According to r²SCAN+D3(BJ), substitutional Y on the Ti site (12-fold site) in Ti5Se4 [#87] (on 1 of 15 sublattice sites) has a substitution energy of 1.52 eV.
At the DFT-PBEsol level, Ga2Se5 [#87] shows a mean electron mass of 0.19 electron masses.